Simulation summary

Calculations on a shorted capacitor of polar (Pca21) Hf0.5Zr0.5O2 (001) between RuAl(110) electrodes (8 cation planes thick, ordered alloy, CsCl-type RuAl strained to fit the film, abrupt single-domain model, polarization counted from cubic fluorite, with 1/2 N added for each outermost cation at its top interface, polarized away from the top interface) with RPBE on r2SCAN+rVV10 geometries (remark: not checked against measurements) yield an out-of-plane electric field in the film (negative if it opposes the polarization) of -0.3 MV/cm.

Calculations on the reaction Nb-O + HF → Nb-F + H-O of one molecule with one Nb-O bond in amorphous phase of Nb<sub>2</sub>O<sub>5</sub> (attack on Nb bonded to 6 O, cleaving one typical 2 Å bond to O that bridges 2 Nb at 163°) with PBE0-D3(BJ) on r2SCAN+rVV10 geometries (remark: a learned potential made the glass; the attacked bond doesn't fully break) yield a calculated gap of the cell at Γ (at the transition state) of 4.88 eV and a calculated gap of the cell at Γ (in the product) of 4.94 eV.

With HSE06-D3(BJ)//r2SCAN+rVV10, we obtain for the reaction Zr* + 4 F* + 2 SiBr4(g) → Zr vacancy + ZrF2Br2(g) + 2 SiFBr3(g) at a top Zr atom (originally bonded to 6 F) on amorphous-phase ZrF<sub>4</sub> (1.39 nm² supercell) (remark: r2SCAN+rVV10 missed its lab check on which materials etch; one site of one small amorphous model) an overall reaction energy per atom removed of 2.16 eV.

Calculations on a Cr dopant on a Sn site (CrSn) in rutile SnO<sub>2</sub> (P4<sub>2</sub>/mnm) (charge 0, spin 1, about D2h symmetry, nucleus: Sn with 6 O at 2.05 to 2.11 Å, 3.68 Å from the atom with the most spin, mean of 4 alike) with DD-PBE0 on HSE06 geometries yield a net spin on the atom (in its Voronoi cell) of 0.002 electrons.

Calculations on Bi on S's site in wurtzite CdS (P63mc) with HSE yield a distance from the Bi atom to its nearest neighbour, S (charge +3) of 2.74 Å, a displacement of the Bi atom from the lattice site (charge +3) of 2.28 Å, a distance from the Bi atom to its nearest neighbour, Cd (charge +1) of 2.84 Å, a displacement of the Bi atom from the lattice site (charge +1) of 0.08 Å, a distance from the Bi atom to its nearest neighbour, Cd (charge 0) of 2.77 Å and a displacement of the Bi atom from the lattice site (charge 0) of 0.07 Å.

With PBEsol ΔSCF on r2SCAN+rVV10 geometries, we obtain for a C atom (in a molecule with no bond to the surface; bonded to 2 H and 2 C; one of 2 alike) of intact adsorbed BuOH on hydroxylated α-Al<sub>2</sub>O<sub>3</sub>(0001) (15.3 bridging OH/nm²) (areal coverage of 0.73 per square nanometer) a core-level C 1s binding energy (from the vacuum level of the adsorbate-free surface, calibrated to one measured line) of 289.57 eV.

With r2SCAN on r2SCAN+rVV10 geometries, we obtain for a surface Y atom (bonded to 5 O, and to O of the adsorbate; 1.5 Å below the adsorbate-free surface's top heavy atom; one of 2 alike) beside reacted hexafluoroacetylacetone (enol) (split into C5HF6O2 (on Y) and H (on O)) on hydroxylated bixbyite Y<sub>2</sub>O<sub>3</sub>(111) surface with 3.1 bridging OH groups per nm² (areal coverage of 0.52 per square nanometer) (remark: other products may be lower) a Bader charge of Y (ground state) of 2.23 e, a Bader charge of Y (with the core hole, counting its charge) of 2.55 e and a range of the initial-state Y 3d5/2 shifts over the like atoms (highest less lowest) of 0.28 eV.

Calculations on the gas-phase oxidative addition Rh(EtCp) + CH3OH → RhH(CH3O)(EtCp) with ωB97X-D3(BJ) yield a Hirshfeld charge on the Rh in the product of 0.34 e.